A (010) slab of palladium telluride (Pd₃Te₂) (space group Ibam) (16.4 Å slab) was studied in HSE06, where its theoretical E_gap equals 0.0 eV.